First-principles data

| Crystal | Space group | Case | Functional | Energy to create one oxygen vacancy on a crystal facet [eV] |
|---|---|---|---|---|
| ferric molybdate | R-3c, no. 167 | element: O | r2SCAN+U | 3.61 |
| KFeAs₂O₇ | P2₁/c, no. 14 | element: O | r2SCAN+U | 1.50 |
| Ni₂TiSi₂O₈ | P2₁, no. 4 | element: O | r2SCAN+U | 4.82 |
| MgFe2O4 | Imma | element: O | r2SCAN | 3.46 |
| Fe2Si2O7 | C2/m | element: O | r2SCAN+U | 1.70 |
| CaLa₄CeNb₆O₂₄ | P-1, no. 2 | element: O | r2SCAN | 4.23 |
| CuGa3V4O16 | P2/m | element: O | r2SCAN+U | 0.75 |
| CuVO4 | C2/c | element: O, face: (0 1 1) | r2SCAN+U | -1.70 |
| BiFeO₄ | Pnc2, no. 30 | - | r2SCAN+U | 0.23 |
| MgW5O16 | Pc | element: O | r2SCAN+U | 3.87 |
| perovskite-type CdVO₃ | - | element: O, face: (0 1 0) | r2SCAN+U | 2.83 |
| NaCa₆MnW₈O₃₂ | P1, no. 1 | element: O | r2SCAN+U+rVV10 | 3.52 |
| HfTa₉O₂₅ | P-1, no. 2 | element: O, face: (0 1 0) | r2SCAN | -0.88 |
| NiAl₃V₄O₁₆ | P1, no. 1 | - | r2SCAN+U | 0.14 |
| MnV₂O₇ | Pa-3, no. 205 | element: O, u: Mn 0 | r2SCAN+U with 0 eV on Mn | 0.37 |
| Mg2VO4 | I41/amd | - | r2SCAN+U | 4.91 |
| SrTa₄O₁₁ | P6₃22, no. 182 | - | r2SCAN | 5.38 |
| wilhelmkleinite (ZnFe₂(AsO₄)₂(OH)₂) | - | - | r2SCAN+U | 2.45 |
| SrFeO4 | I41/a | element: O, face: (0 0 1) | r2SCAN | 0.87 |
| Ba₂SrTi₂O₇ | I4/mmm, no. 139 | - | r2SCAN | 5.25 |
| CoSbO₄ | P-42₁m, no. 113 | element: O | r2SCAN+U | 1.09 |
| Y2Ni2O7 | Fd-3m | element: O | r2SCAN | -0.85 |
| Mn₂Ti₃SnO₁₂ | P-42₁m, no. 113 | element: O | r2SCAN+U | -0.49 |
| Sc2V3O8 | P-1 | - | r2SCAN+U | 4.78 |